DFT results

V2O5 (space group P4/n), temperature: 900, bands: hse06, carriers: electrons, doping: 19 by AMSET without the carriers' screening of phonons (r2SCAN's bands fitted to HSE06's, with spin-orbit coupling) → thermoelectric power from AMSET for 10¹⁹ electrons/cm³ at 900 K -492 μV K⁻¹, AMSET power factor at 900 K and optimal electron doping 5.7 μW/(cm K²), AMSET-calculated best-axis power factor (PF) at 900 K, maximized over electron concentration 8.5 μW/(cm K²), n-type power factor anisotropy at 900 K (AMSET, best-axis peak over worst-axis value at the same doping) 269.1, maximum n-type thermoelectric figure of merit at 900 K for an assumed κL 0.41
Cs4HgGa12Sb6P4 (space group I-43m), temperature: 900, bands: hse06, carriers: electrons, doping: 19 by AMSET without the carriers' screening of phonons (r2SCAN's bands fitted to HSE06's, with spin-orbit coupling) → thermoelectric power from AMSET for 10¹⁹ electrons/cm³ at 900 K -433 μV K⁻¹, AMSET power factor at 900 K and optimal electron doping 60.2 μW/(cm K²), AMSET-calculated best-axis power factor (PF) at 900 K, maximized over electron concentration 60.2 μW/(cm K²), n-type power factor anisotropy at 900 K (AMSET, best-axis peak over worst-axis value at the same doping) 1.0, maximum n-type thermoelectric figure of merit at 900 K for an assumed κL 2.26
SiTe2 (space group #14), temperature: 900, bands: hse06, carriers: electrons, doping: 19 by AMSET without the carriers' screening of phonons (r2SCAN's bands fitted to HSE06's, with spin-orbit coupling) → thermoelectric power from AMSET for 10¹⁹ electrons/cm³ at 900 K -432 μV K⁻¹, AMSET power factor at 900 K and optimal electron doping 12.4 μW/(cm K²), AMSET-calculated best-axis power factor (PF) at 900 K, maximized over electron concentration 21.5 μW/(cm K²), n-type power factor anisotropy at 900 K (AMSET, best-axis peak over worst-axis value at the same doping) 3.8, maximum n-type thermoelectric figure of merit at 900 K for an assumed κL 0.81
Ag3Ge2Si3P6 (space group #217), temperature: 900, bands: hse06, carriers: electrons, doping: 19 by AMSET without the carriers' screening of phonons (r2SCAN's bands fitted to HSE06's, with spin-orbit coupling) → thermoelectric power from AMSET for 10¹⁹ electrons/cm³ at 900 K -394 μV K⁻¹, AMSET power factor at 900 K and optimal electron doping 61.1 μW/(cm K²), AMSET-calculated best-axis power factor (PF) at 900 K, maximized over electron concentration 61.1 μW/(cm K²), n-type power factor anisotropy at 900 K (AMSET, best-axis peak over worst-axis value at the same doping) 1.0, maximum n-type thermoelectric figure of merit at 900 K for an assumed κL 2.60
CdTe2 (space group #205), temperature: 900, bands: hse06, carriers: electrons, doping: 19 by AMSET without the carriers' screening of phonons (r2SCAN's bands fitted to HSE06's, with spin-orbit coupling) → thermoelectric power from AMSET for 10¹⁹ electrons/cm³ at 900 K -467 μV K⁻¹, AMSET power factor at 900 K and optimal electron doping 16.1 μW/(cm K²), AMSET-calculated best-axis power factor (PF) at 900 K, maximized over electron concentration 16.1 μW/(cm K²), n-type power factor anisotropy at 900 K (AMSET, best-axis peak over worst-axis value at the same doping) 1.0, maximum n-type thermoelectric figure of merit at 900 K for an assumed κL 1.05
Tl3Ni4InO14 (space group #166), temperature: 900, bands: hse06, carriers: electrons, doping: 19 by AMSET without the carriers' screening of phonons (r2SCAN's bands fitted to HSE06's, with spin-orbit coupling) → thermoelectric power from AMSET for 10¹⁹ electrons/cm³ at 900 K -713 μV K⁻¹, AMSET power factor at 900 K and optimal electron doping 11.8 μW/(cm K²), AMSET-calculated best-axis power factor (PF) at 900 K, maximized over electron concentration 15.1 μW/(cm K²), n-type power factor anisotropy at 900 K (AMSET, best-axis peak over worst-axis value at the same doping) 1.5, maximum n-type thermoelectric figure of merit at 900 K for an assumed κL 0.90
Zr10Rh9CuSn2Bi8 (space group P-4), temperature: 900, bands: hse06, carriers: electrons, doping: 19 by AMSET without the carriers' screening of phonons (r2SCAN's bands fitted to HSE06's, with spin-orbit coupling) → thermoelectric power from AMSET for 10¹⁹ electrons/cm³ at 900 K -481 μV K⁻¹, AMSET power factor at 900 K and optimal electron doping 16.8 μW/(cm K²), AMSET-calculated best-axis power factor (PF) at 900 K, maximized over electron concentration 36.6 μW/(cm K²), n-type power factor anisotropy at 900 K (AMSET, best-axis peak over worst-axis value at the same doping) 5.2, maximum n-type thermoelectric figure of merit at 900 K for an assumed κL 1.00
LiTlS (space group #129), temperature: 900, bands: hse06, carriers: electrons, doping: 19 by AMSET without the carriers' screening of phonons (r2SCAN's bands fitted to HSE06's, with spin-orbit coupling) → thermoelectric power from AMSET for 10¹⁹ electrons/cm³ at 900 K -429 μV K⁻¹, AMSET power factor at 900 K and optimal electron doping 9.5 μW/(cm K²), AMSET-calculated best-axis power factor (PF) at 900 K, maximized over electron concentration 10.2 μW/(cm K²), n-type power factor anisotropy at 900 K (AMSET, best-axis peak over worst-axis value at the same doping) 1.3, maximum n-type thermoelectric figure of merit at 900 K for an assumed κL 0.59
Sc3InO6 (space group #146), temperature: 900, bands: hse06, carriers: electrons, doping: 19 by AMSET without the carriers' screening of phonons (r2SCAN's bands fitted to HSE06's, with spin-orbit coupling) → thermoelectric power from AMSET for 10¹⁹ electrons/cm³ at 900 K -335 μV K⁻¹, AMSET power factor at 900 K and optimal electron doping 2.0 μW/(cm K²), AMSET-calculated best-axis power factor (PF) at 900 K, maximized over electron concentration 2.2 μW/(cm K²), n-type power factor anisotropy at 900 K (AMSET, best-axis peak over worst-axis value at the same doping) 1.2, maximum n-type thermoelectric figure of merit at 900 K for an assumed κL 0.16
demicheleite-(I) (BiSI) (space group #62), temperature: 900, bands: hse06, carriers: electrons, doping: 19 by AMSET without the carriers' screening of phonons (r2SCAN's bands fitted to HSE06's, with spin-orbit coupling) → thermoelectric power from AMSET for 10¹⁹ electrons/cm³ at 900 K -466 μV K⁻¹, AMSET power factor at 900 K and optimal electron doping 3.7 μW/(cm K²), AMSET-calculated best-axis power factor (PF) at 900 K, maximized over electron concentration 8.5 μW/(cm K²), n-type power factor anisotropy at 900 K (AMSET, best-axis peak over worst-axis value at the same doping) 11.5, maximum n-type thermoelectric figure of merit at 900 K for an assumed κL 0.30
LuCuZnAs2 (space group #156), temperature: 900, carriers: electrons, doping: 19 by AMSET, without screening, in r2SCAN with spin-orbit coupling → thermoelectric power from AMSET for 10¹⁹ electrons/cm³ at 900 K -260 μV K⁻¹
In6TeO12 (space group R-3), temperature: 900, bands: hse06, carriers: electrons, doping: 19 by AMSET without the carriers' screening of phonons (r2SCAN's bands fitted to HSE06's, with spin-orbit coupling) → thermoelectric power from AMSET for 10¹⁹ electrons/cm³ at 900 K -243 μV K⁻¹, AMSET power factor at 900 K and optimal electron doping 2.5 μW/(cm K²), AMSET-calculated best-axis power factor (PF) at 900 K, maximized over electron concentration 2.6 μW/(cm K²), n-type power factor anisotropy at 900 K (AMSET, best-axis peak over worst-axis value at the same doping) 1.1, maximum n-type thermoelectric figure of merit at 900 K for an assumed κL 0.18
Sn3SeS2 (space group #62), temperature: 900, bands: hse06, carriers: electrons, doping: 19 by AMSET without the carriers' screening of phonons (r2SCAN's bands fitted to HSE06's, with spin-orbit coupling) → thermoelectric power from AMSET for 10¹⁹ electrons/cm³ at 900 K -303 μV K⁻¹, AMSET power factor at 900 K and optimal electron doping 17.7 μW/(cm K²), AMSET-calculated best-axis power factor (PF) at 900 K, maximized over electron concentration 41.5 μW/(cm K²), n-type power factor anisotropy at 900 K (AMSET, best-axis peak over worst-axis value at the same doping) 6.0, maximum n-type thermoelectric figure of merit at 900 K for an assumed κL 0.62
SnGeSeS (space group Pmc21), temperature: 900, bands: hse06, carriers: electrons, doping: 19 by AMSET without the carriers' screening of phonons (r2SCAN's bands fitted to HSE06's, with spin-orbit coupling) → thermoelectric power from AMSET for 10¹⁹ electrons/cm³ at 900 K -435 μV K⁻¹, AMSET power factor at 900 K and optimal electron doping 24.4 μW/(cm K²), AMSET-calculated best-axis power factor (PF) at 900 K, maximized over electron concentration 41.6 μW/(cm K²), n-type power factor anisotropy at 900 K (AMSET, best-axis peak over worst-axis value at the same doping) 2.9, maximum n-type thermoelectric figure of merit at 900 K for an assumed κL 1.06
pyrite-type CdS2 (space group #205), temperature: 900, bands: hse06, carriers: electrons, doping: 19 by AMSET without the carriers' screening of phonons (r2SCAN's bands fitted to HSE06's, with spin-orbit coupling) → thermoelectric power from AMSET for 10¹⁹ electrons/cm³ at 900 K -537 μV K⁻¹, AMSET power factor at 900 K and optimal electron doping 16.4 μW/(cm K²), AMSET-calculated best-axis power factor (PF) at 900 K, maximized over electron concentration 16.4 μW/(cm K²), n-type power factor anisotropy at 900 K (AMSET, best-axis peak over worst-axis value at the same doping) 1.0, maximum n-type thermoelectric figure of merit at 900 K for an assumed κL 0.90
MgZnAsI (space group P-3m1), temperature: 900, carriers: electrons, doping: 19 by AMSET, without screening, in r2SCAN with spin-orbit coupling → thermoelectric power from AMSET for 10¹⁹ electrons/cm³ at 900 K -488 μV K⁻¹
NaMoO2 (space group #2), temperature: 900, bands: hse06, carriers: electrons, doping: 19 by AMSET without the carriers' screening of phonons (r2SCAN's bands fitted to HSE06's, with spin-orbit coupling) → thermoelectric power from AMSET for 10¹⁹ electrons/cm³ at 900 K -602 μV K⁻¹, AMSET power factor at 900 K and optimal electron doping 11.9 μW/(cm K²), AMSET-calculated best-axis power factor (PF) at 900 K, maximized over electron concentration 29.6 μW/(cm K²), n-type power factor anisotropy at 900 K (AMSET, best-axis peak over worst-axis value at the same doping) 137.4, maximum n-type thermoelectric figure of merit at 900 K for an assumed κL 0.86
Cu3Au3Ta2Te8 (space group #160), temperature: 900, bands: hse06, carriers: electrons, doping: 19 by AMSET without the carriers' screening of phonons (r2SCAN's bands fitted to HSE06's, with spin-orbit coupling) → thermoelectric power from AMSET for 10¹⁹ electrons/cm³ at 900 K -537 μV K⁻¹
Ag3TaTe4 (space group #215), temperature: 900, bands: hse06, carriers: electrons, doping: 19 by AMSET without the carriers' screening of phonons (r2SCAN's bands fitted to HSE06's, with spin-orbit coupling) → thermoelectric power from AMSET for 10¹⁹ electrons/cm³ at 900 K -539 μV K⁻¹, AMSET power factor at 900 K and optimal electron doping 11.5 μW/(cm K²), AMSET-calculated best-axis power factor (PF) at 900 K, maximized over electron concentration 11.5 μW/(cm K²), n-type power factor anisotropy at 900 K (AMSET, best-axis peak over worst-axis value at the same doping) 1.0, maximum n-type thermoelectric figure of merit at 900 K for an assumed κL 0.85
BaCu2O4 (space group #88), temperature: 900, bands: hse06, carriers: electrons, doping: 19 by AMSET without the carriers' screening of phonons (r2SCAN's bands fitted to HSE06's, with spin-orbit coupling) → thermoelectric power from AMSET for 10¹⁹ electrons/cm³ at 900 K -724 μV K⁻¹, AMSET power factor at 900 K and optimal electron doping 5.5 μW/(cm K²), AMSET-calculated best-axis power factor (PF) at 900 K, maximized over electron concentration 6.6 μW/(cm K²), n-type power factor anisotropy at 900 K (AMSET, best-axis peak over worst-axis value at the same doping) 1.3, maximum n-type thermoelectric figure of merit at 900 K for an assumed κL 0.47
Hg2Ni3O8 (space group #12), temperature: 900, bands: hse06, carriers: electrons, doping: 19 by AMSET without the carriers' screening of phonons (r2SCAN's bands fitted to HSE06's, with spin-orbit coupling) → thermoelectric power from AMSET for 10¹⁹ electrons/cm³ at 900 K -593 μV K⁻¹, AMSET power factor at 900 K and optimal electron doping 14.5 μW/(cm K²), AMSET-calculated best-axis power factor (PF) at 900 K, maximized over electron concentration 17.5 μW/(cm K²), n-type power factor anisotropy at 900 K (AMSET, best-axis peak over worst-axis value at the same doping) 1.5, maximum n-type thermoelectric figure of merit at 900 K for an assumed κL 0.97
Mg6As3P (space group P-3m1), temperature: 900, bands: hse06, carriers: electrons, doping: 19 by AMSET without the carriers' screening of phonons (r2SCAN's bands fitted to HSE06's, with spin-orbit coupling) → thermoelectric power from AMSET for 10¹⁹ electrons/cm³ at 900 K -464 μV K⁻¹, AMSET power factor at 900 K and optimal electron doping 36.6 μW/(cm K²), AMSET-calculated best-axis power factor (PF) at 900 K, maximized over electron concentration 42.4 μW/(cm K²), n-type power factor anisotropy at 900 K (AMSET, best-axis peak over worst-axis value at the same doping) 1.7, maximum n-type thermoelectric figure of merit at 900 K for an assumed κL 1.43
cinnabar (HgS) (space group #152), temperature: 900, bands: hse06, carriers: electrons, doping: 19 by AMSET without the carriers' screening of phonons (r2SCAN's bands fitted to HSE06's, with spin-orbit coupling) → thermoelectric power from AMSET for 10¹⁹ electrons/cm³ at 900 K -369 μV K⁻¹, AMSET power factor at 900 K and optimal electron doping 10.1 μW/(cm K²), AMSET-calculated best-axis power factor (PF) at 900 K, maximized over electron concentration 12.6 μW/(cm K²), n-type power factor anisotropy at 900 K (AMSET, best-axis peak over worst-axis value at the same doping) 1.4, maximum n-type thermoelectric figure of merit at 900 K for an assumed κL 0.46
PbCuScS3 (space group #63), temperature: 900, bands: hse06, carriers: electrons, doping: 19 by AMSET without the carriers' screening of phonons (r2SCAN's bands fitted to HSE06's, with spin-orbit coupling) → thermoelectric power from AMSET for 10¹⁹ electrons/cm³ at 900 K -536 μV K⁻¹, AMSET power factor at 900 K and optimal electron doping 6.0 μW/(cm K²), AMSET-calculated best-axis power factor (PF) at 900 K, maximized over electron concentration 9.1 μW/(cm K²), n-type power factor anisotropy at 900 K (AMSET, best-axis peak over worst-axis value at the same doping) 2.9, maximum n-type thermoelectric figure of merit at 900 K for an assumed κL 0.45